At the r²SCAN level, the Sc-Zr-Pd compound ScZrPd2 in Fm-3m shows a net magnetic moment of 0.0 μB per atom.
At the r²SCAN level, oxammite ((NH4)2C2O4·H2O) shows a net magnetic moment of 0.0 μB per atom.
According to r²SCAN, AgSi2P3 in Cc has a net magnetic moment of 0.0 μB per atom.
At the r²SCAN+D4 level, SbTe2 in C2/m shows a net magnetic moment of 0.0 μB per atom.